| formula | symmetry | theory | remark | result |
|---|---|---|---|---|
| UVCl₆ | C2/m, monoclinic | HSE06 | - | computed minimum direct energy gap 2.33 eV |
| CaPb₃Cl₄F₄ | P4mm, tetragonal | HSE06 | - | computed minimum direct energy gap 4.93 eV; bandgap calculated with spin–orbit coupling (SOC) 4.41 eV; computed SOC-corrected minimum direct gap 4.57 eV |
| ErHO | F-43m, cubic | HSE06 | 4f levels left out | computed minimum direct energy gap 5.57 eV |
| HgNpO₂(TeO₃)₂ | C2/m, monoclinic | HSE06 | - | computed minimum direct energy gap 3.64 eV |